Calculated properties

Calculations on PbGe₄ (space group I4̄m2, no. 119) ((001) biaxial strain, ε = +3.6%) with PW91 yield a cell volume per atom of 28.9 Å³ per atom.

With PET-MAD-S 1.6 (machine-learned potential), we obtain for Sn₃As₄ (space group P6₃/m, no. 176) an isotropic shear modulus μ (Hill approximation) of 13.42 GPa, a modulus of elasticity (Hill average) of 35.76 GPa, an elastic constant C11 of 51.77 GPa, an elastic constant C12 of 28.72 GPa, an elastic constant C13 of 24.28 GPa and an elastic constant C33 of 61.83 GPa.

Calculations on W2Mo2SSe7 (space group P3m1) (-0.8% biaxial strain in the (0001) plane) with PBE0@PBE yield a calculated energy band gap of 1.70 eV.

Calculations on Pb₂ZrTiO₆ (PZT 50/50) (space group P4/mbm, no. 127) with LDA+U yield a reciprocal of the direction-averaged inverse hole effective mass of 0.593 m_0.

Calculations on SrLaFe₂O₆ (space group P4/mmm, no. 123) (ISPIN = 1) with DFT-PBE yield an electronic DOS in a window of about ±0.2 eV centered on the Fermi energy of 1.493 states/eV per atom and an energy relative to the ferromagnetically initialized state of 977.3 meV per Fe atom.

Calculations on V₁₂AlGe₃ (space group Pmmm, no. 47) with DFT-PBE yield a cell volume per atom of 13.6 Å³ per atom.

With MEAM (force field), we obtain for 4H-silicon carbide ((0001) biaxial strain, ε = +2.25%) a lowest ω_opt(Γ) (< 0 if imaginary) of 91.52 cm-1.

Calculations on Sb2Ga3AlP6 (space group P1) with PET-OMat-S (machine-learned potential) yield an isotropic shear modulus μ (Hill approximation) of 33.38 GPa, a modulus of elasticity (Hill average) of 83.50 GPa, a VRH Poisson's ratio of 0.251, a polycrystalline P-wave velocity of 4.924 km/s, a S-wave velocity of the polycrystalline material of 2.839 km/s and a Θ_D (elastic) of 333.7 K.

With r²SCAN+rVV10, we obtain for WReTe₄ (space group P6̄m2, no. 187) (pressure: 3 GPa) a volumetric change of -6.740 %.

With DFT-r2SCAN, we obtain for TaNiAl2 (space group I4/mmm) an electronic DOS in a window of about ±0.2 eV centered on the Fermi energy of 0.774 states/eV per atom and an avg. Fermi velocity v_F of 2.798 10⁵ m/s.

Calculations on MgZn3O4 (space group R3m) (+3% uniaxial strain along [1-100]) with rigid-ion Morse (force field) yield an energy difference ΔE with respect to the unstrained lattice of 3.380 meV/atom and an applied uniaxial stress (σ > 0 for tension) of 3.240 GPa.

With DFT-PBE, we obtain for BaSrF₄ (space group P4/mmm, no. 123) ((100) biaxial strain, ε = +1%) an ε_s of 9.0.

Calculations on GeSi₇ (space group Amm2, no. 38) ((100) biaxial strain, ε = +0.5%) with GFN1-xTB (tight binding) (remark: doubtful: the gap is so narrow that the bands may be inverted) yield an electron effective mass of 0.29 m_0.

With PBE+D3(BJ), we obtain for SnMoTe4 (space group P21/m) (at 3 GPa) an a-axis lattice constant of 6.632 Å, a b of 3.610 Å, a cell length c of 12.90 Å, a D_calc of 7.931 g/cm^3, an average nearest-neighbor distance of 2.810 Å and a smallest first-neighbour distance of tin of 2.876 Å.

With DFT-PBE, we obtain for Nb₂Si₃C₅ (space group R3m, no. 160) an electronic DOS in a window of about ±0.2 eV centered on the Fermi energy of 0.360 states/eV per atom.

Calculations on CaS₂ (calcium disulfide) (space group I4/mmm, no. 139) with PBE+D4 yield a formation energy of -1.35 eV atom⁻¹.

With SevenNet-l3i5 (machine-learned potential), we obtain for CoNiGeSi (space group Pmn2₁, no. 31) a cell volume per atom of 12.6 Å³ per atom.

With DFT-PBEsol, we obtain for Pt₂MnGa (space group Fm3̄m, no. 225) a cell volume per atom of 14.5 Å³ per atom.

Calculations on Mn2ZrTiO6 (space group R3) with DFT (LDA) yield a calculated energy band gap of 0.95 eV.

Calculations on MgCo₃O₄ (space group P3m1, no. 156) with DFT-PBEsol (remark: not the ground state) yield a calculated energy band gap of 0.00 eV.

With DFT-PBE, we obtain for fcc titanium an elastic constant C44 of 59.45 GPa.

With DFT-PBEsol, we obtain for GaAl₃As₄ (space group Amm2, no. 38) ((100) biaxial strain, ε = +2.4%) a longest As bond length in the first coordination shell of 2.504 Å and an ε_zz (z normal to the (100) plane) of -1.310 %.

Calculations on rock-salt vanadium nitride with DFT (LDA) yield a formation energy of -1.48 eV atom⁻¹. When VN (Fm-3m) is measured, the formation enthalpy is -217.2 kJ/mol (298 K).

With DFT-r2SCAN, we obtain for ZnS (space group P3m1) a calculated direct gap E_g,dir of 2.732 eV. Measurements on ZnS (sphalerite, F-43m) find a band gap of 3.6 eV.

Calculations on TaSiC₂ (space group Pm, no. 6) with PBE+SOC yield a calculated energy band gap of 0.00 eV.

Calculations on NaCsTe (space group P4/nmm, no. 129) with PBE+SOC yield a calculated direct gap E_g,dir of 1.225 eV.

With PBE0@PBE, we obtain for GeSi3O8 (space group Cmmm) (+0.8% biaxial strain in the (001) plane) a calculated energy band gap of 6.59 eV.

Calculations on YInGa₂O₆ (space group P3̄m1, no. 164) (+3% (0001) biaxial strain, out-of-plane dimension fixed) with DFT (LDA) yield an electron effective mass of 0.28 m_0.

Calculations on CrAlO₂Cl₂ (space group Pmm2, no. 25) (uniaxial strain ∥ [010]: +3%) with rev-vdW-DF2 yield a longest Cl bond length in the first coordination shell of 2.315 Å and an average Poisson strain of -0.696 %.

Calculations on Pt₁₀Tl₂AsP (space group Pmmm, no. 47) with DFT-PBEsol yield a cell volume per atom of 16.2 Å³ per atom.

With GW (G₀W₀@PBE), we obtain for HgF2 (space group Fm-3m) a calculated energy band gap of 2.65 eV.

With GW (G₀W₀@LDA), we obtain for KNbO₃ (potassium niobate) (space group Pm3̄m, no. 221) (+2% (001) biaxial strain, out-of-plane dimension fixed) a calculated energy band gap of 2.41 eV.